DFT results

ωB97X-D3(BJ) gives the product complex of the gas-phase ligand exchange Ru(Me-amd)2(CO)2 + AlCl3 → Ru(Me-amd)Cl(CO)2 + Al(Me-amd)Cl2 (singlet; Me-amd: N,N'-dimethylacetamidinate) a Ru-N distance (bond that the reaction breaks) of 2.16 Å, a Ru-N Mayer bond order (bond that the reaction breaks) of 0.35, a Al-Cl distance (bond that the reaction breaks) of 3.96 Å, a Al-Cl Mayer bond order (bond that the reaction breaks) of 0.00, a Ru-Cl distance (bond that the reaction forms) of 2.38 Å and a Ru-Cl Mayer bond order (bond that the reaction forms) of 0.91.